At the r²SCAN level, YScGaN3 in Imm2, #44 shows a unit cell dimension a of 3.209 angstrom, a unit-cell edge length b of 4.694 angstrom, a unit cell dimension c of 9.556 angstrom, a density ρ of 5.668 g/cc and an average nearest-neighbor distance of 2.202 angstrom.